DFT results

La at the Σ5 (310)[001] symmetric tilt grain boundary in bcc Mo, one solute atom per 0.78 nm² by r2SCAN meta-GGA (remark: this method missed its lab check) => segregation energy from a substitutional site in bulk Mo (negative if bound) (most stable site) -1.72 eV